DFT results

| Compound | Space group | Theory | Mass density [g/cm3] | Mean NN distance [Å] | a-axis lattice constant [Å] | Cell length b [Å] | Cell parameter along the c axis [Å] | Average distance from the V site to its first coordination shell [Å] | lab value |
|---|---|---|---|---|---|---|---|---|---|
| V2O5 | Pmma | r²SCAN | 3.802 | 1.744 | 7.066 | 3.503 | 6.419 | 1.894 | V2O5 (Pmmn): density = 3370 kg/m³ (298 K) |